Simulation summary

According to HSE06, Al2VO5 (Cmcm) has a calculated VBM–CBM gap of 2.25 eV.